{"compound": "BaSr2Zr2Nb2O12", "space_group": "R3m", "method": "DFT-LDA", "remark": "doubtful: it includes the strain energy of another functional's geometry", "formation energy [eV atom⁻¹]": -3.55}
{"compound": "chalcopyrite MgSiN2", "space_group": "I-42d", "system": "neutral missing Mg atom (v_Mg), 32 atoms per supercell, pure elements as reference", "method": "DFT (PBE)", "remark": "doubtful: it includes the strain energy of another functional's geometry", "energy of formation [eV]": 5.64}